Computed values

1. triclinic Y₂MoO₃(SeO₃)₃ [P-1], O monovacancy (V_O), Wyckoff 2i, x = 0.04, y = 0.19, z = 0.39, growth conditions giving the defect its lowest formation energy: r2SCAN with HSE06 band edges (remark: further charges may be stable) defect formation energy with E_F halfway between the VBM and CBM 1.86 eV